Task: estimate the r²SCAN result for a BInTi3(111) slab in No. 221.
Answer: surface energy σ 2.36 J/m^2